First-principles data

ZnO, Fe$_\text{Zn}$ defect, defect conc. 1E20/cm3, q = +1, 5 unpaired e⁻, directional avg., excl. free-carrier scattering / r2SCAN + T-matrix and Boltzmann transport (remark: this method missed its lab check on dopants that give free carriers; the defect's scattering is probably a little low; leaves out scattering by the defect's spin or reorientation) / reduction of the lattice thermal conductivity at 300 K 7.5 % / added thermal resistivity at 300 K 1.7 m K/kW
3C-SiC (F-43m), Fe on C's site, charge +1, 1 unpaired electron, Fe relaxed off the site, like an interstitial beside a vacancy, no free-carrier scattering, 1e20 defects/cm³ / r2SCAN + T-matrix and Boltzmann transport (remark: this method missed its lab check on dopants that give free carriers; the defect's scattering is probably a little low; leaves out scattering by the defect's spin or reorientation; may not be converged in the phonon mesh) / reduction of the lattice thermal conductivity at 300 K 65 % / added thermal resistivity at 300 K 3.7 m K/kW
MgO, magnesium vacancies, 1×10²⁰ cm⁻³ of defects in the -2 charge state, neglecting phonon-carrier scattering / r2SCAN + T-matrix and Boltzmann transport (remark: this method missed its lab check on dopants that give free carriers; the defect's scattering is probably a little low; the change in the bonds probably reaches beyond the atoms calculated; a lower structure may have been missed; this charge state may not be the stable one) / reduction of the lattice thermal conductivity at 300 K 22 % / added thermal resistivity at 300 K 5.3 m K/kW
cassiterite (SnO$_2$), Sb$_\text{Sn}$ defect, q = +1, defect density 1×10²⁰ cm⁻³, without phonon-carrier scattering, orientational average / PBEsol (partly with r2SCAN force constants) + T-matrix and Boltzmann transport (remark: the same calculation in r2SCAN missed its lab check on dopants that give free carriers; the defect's scattering is probably a little low) / reduction of the lattice thermal conductivity at 300 K 4.1 % / added thermal resistivity at 300 K 1.1 m K/kW
ZnInGaO4 (R3m), S on O's site, ordered model, (1 Ga + 3 Zn)-coordinated O site, neutral, 1e20 defects/cm³, averaged over directions / r2SCAN + T-matrix and Boltzmann transport (remark: this method missed its lab check; the real, disordered material conducts heat much less well; probably a little high, from the phonon mesh) / reduction of the lattice thermal conductivity at 300 K 12 % / added thermal resistivity at 300 K 5.7 m K/kW
AlAs, Ru$_\text{Al}$ defect, 1×10²⁰ cm⁻³ of defects in the +1 charge state, neglecting phonon-carrier scattering / PBEsol (partly with r2SCAN force constants) + T-matrix and Boltzmann transport (remark: the same calculation in r2SCAN missed its lab check on dopants that give free carriers; the defect's scattering is probably a little low) / reduction of the lattice thermal conductivity at 300 K 48 % / added thermal resistivity at 300 K 13 m K/kW
cubic In$_2$O$_3$, Mg$_\text{In}$ defect, In(C2) site, q = -1, without phonon-carrier scattering, n$_{def}$ = 1e20 cm⁻³ / r2SCAN + T-matrix and Boltzmann transport (remark: this method missed its lab check on dopants that give free carriers; the defect's scattering is probably a little low) / reduction of the lattice thermal conductivity at 300 K 5.2 % / added thermal resistivity at 300 K 4.1 m K/kW
monoclinic ZrO2 (P21/c), Sb on Zr's site, charge +1, no free-carrier scattering, 1e20 defects/cm³, averaged over directions / r2SCAN + T-matrix and Boltzmann transport (remark: this method missed its lab check on dopants that give free carriers; the defect's scattering is probably a little low; the host's anharmonic force constants fit less well than usual) / reduction of the lattice thermal conductivity at 300 K 18 % / added thermal resistivity at 300 K 20 m K/kW
wurtzite GaN (P63mc), vacancy on N's site, charge +1, no free-carrier scattering, 1e20 defects/cm³, averaged over directions / PBEsol (partly with r2SCAN force constants) + T-matrix and Boltzmann transport (remark: the same calculation in r2SCAN missed its lab check on dopants that give free carriers; the defect's scattering is probably a little low; a lower structure may have been missed; this charge state may not be the stable one) / reduction of the lattice thermal conductivity at 300 K 60 % / added thermal resistivity at 300 K 6.7 m K/kW
zinc-blende GaAs (F-43m), Sb on Ga's site, neutral, 1e20 defects/cm³ / HSE06 (partly with r2SCAN force constants) + T-matrix and Boltzmann transport (remark: the same calculation in r2SCAN missed its lab check; rough, as its electronic state depends on the k-points; the force constants are rough) / reduction of the lattice thermal conductivity at 300 K 64 % / added thermal resistivity at 300 K 39 m K/kW
beta-Si$_3$N$_4$, Al$_\text{i}$ defect, q = +3, defect density 1×10²⁰ cm⁻³, without phonon-carrier scattering, orientational average / HSE06 (partly with r2SCAN force constants) + T-matrix and Boltzmann transport (remark: the same calculation in r2SCAN missed its lab check on dopants that give free carriers; the defect's scattering is probably a little low; this method makes the pure crystal's conductivity far too high; a defect's relative effect may be much too large) / reduction of the lattice thermal conductivity at 300 K 44 %
zinc-blende GeSi (F-43m), interstitial O, ordered model, neutral, 1e20 defects/cm³ / r2SCAN + T-matrix and Boltzmann transport (remark: this method missed its lab check; the real, disordered material conducts heat much less well; rough, as an atom is too loosely held to be harmonic) / reduction of the lattice thermal conductivity at 300 K 50 % / added thermal resistivity at 300 K 7.8 m K/kW
zinc-blende InP (F-43m), Ga on In's site, neutral, 1e20 defects/cm³ / HSE06 (partly with r2SCAN force constants) + T-matrix and Boltzmann transport (remark: the same calculation in r2SCAN missed its lab check) / reduction of the lattice thermal conductivity at 300 K 37 % / added thermal resistivity at 300 K 8.2 m K/kW
zinc-blende AlP, Sb$_\text{P}$ defect, defect conc. 1E20/cm³, charge 0 / HSE06 (partly with r2SCAN force constants) + T-matrix and Boltzmann transport (remark: the same calculation in r2SCAN missed its lab check) / reduction of the lattice thermal conductivity at 300 K 57 % / added thermal resistivity at 300 K 13 m K/kW
α-Al2O3 (R-3c), Mn on Al's site, charge +1, 3 unpaired electrons, no free-carrier scattering, 1e20 defects/cm³, averaged over directions / r2SCAN + T-matrix and Boltzmann transport (remark: this method missed its lab check on dopants that give free carriers; the defect's scattering is probably a little low; leaves out scattering by the defect's spin or reorientation) / reduction of the lattice thermal conductivity at 300 K 8.2 % / added thermal resistivity at 300 K 2.3 m K/kW
wurtzite AlN (P63mc), Pd on Al's site, neutral, 3 unpaired electrons, 1e20 defects/cm³, averaged over directions / HSE06 (partly with r2SCAN force constants) + T-matrix and Boltzmann transport (remark: the same calculation in r2SCAN missed its lab check; leaves out scattering by the defect's spin or reorientation) / reduction of the lattice thermal conductivity at 300 K 61 % / added thermal resistivity at 300 K 4.5 m K/kW